DFT results

monolayer boron phosphide on a polar monolayer of α-In2Se3-type Ga2S3 (2×2 on √3×√3 cells, rotated by 30°, the polar layer strained to fit, the polar layer's dipole away from boron phosphide, which lies on its sixfold side) was studied in r²SCAN+rVV10 (remark: not checked against measurements), where its interlayer binding energy per unit area equals 14.03 meV/Å^2, its spacing of the atomic planes bounding the van der Waals gap equals 3.610 Å, its vacuum-to-vacuum electrostatic potential step (top minus bottom) equals -1.308 V and its electron transfer from the polar layer to boron phosphide equals -7.74 ×10¹² cm⁻².

Within optB86b-vdW, a bilayer of GaSe-type GaInSe2 (Se-Ga-In-Se from the bottom) on SnSe2 sliding from AbC AccA to AbC BaaB stacking (sites lettered from the bottom, anions in capitals, strained to a common lattice) (remark: not checked against measurements; sensitive to the choice of valence shells) is found to have an interlayer binding energy (in AbC AccA stacking) of 19.45 meV/Å², an activation energy for interlayer sliding from AbC AccA stacking of 19.78 meV per unit cell, an energy barrier per interface area for sliding out of AbC AccA stacking of 1.531 meV/Å^2, an E_barrier for interlayer sliding out of AbC BaaB stacking of 15.40 meV per unit cell and an ideal interlayer shear strength for sliding from AbC AccA stacking of 315 MPa.

Within r²SCAN+rVV10, a SnSSe (S-Sn-Se from the bottom) on ZrSe2 bilayer sliding from AbC AcB to AbC BaC stacking (sites lettered from the bottom, anions in capitals, strained to a common lattice) (remark: not checked against measurements) is found to have an interlayer binding energy density in AbC AcB stacking of 16.48 meV/Å^2, a sliding barrier out of AbC AcB stacking of 20.81 meV per unit cell, a sliding barrier per unit area out of AbC AcB stacking of 1.698 meV/Å^2, a sliding barrier out of AbC BaC stacking of 10.51 meV per unit cell and a peak sliding shear stress from the AbC AcB stacking configuration of 368 MPa.

a bilayer of GaSe-type Ga2SSe (S-Ga-Ga-Se from the bottom) on SnS2 sliding from AbC AccA to AbC BaaB stacking (sites lettered from the bottom, anions in capitals, strained to a common lattice) was studied in r²SCAN+rVV10 (remark: not checked against measurements), where its interlayer binding energy (in AbC AccA stacking) equals 15.23 meV/Å², its activation energy for interlayer sliding from AbC AccA stacking equals 15.92 meV per unit cell, its energy barrier per interface area for sliding out of AbC AccA stacking equals 1.373 meV/Å^2 and its E_barrier for interlayer sliding out of AbC BaaB stacking equals 13.59 meV per unit cell.

Within LDA, a bilayer of GaSe-type In2SSe (S-In-In-Se from the bottom) on InSe sliding from AbbA BaaB to AbbA CbbC stacking (sites lettered from the bottom, anions in capitals, strained to a common lattice) (remark: not checked against measurements; the LDA lacks long-range dispersion) is found to have an interlayer binding energy (in AbbA CbbC stacking) of 10.19 meV/Å².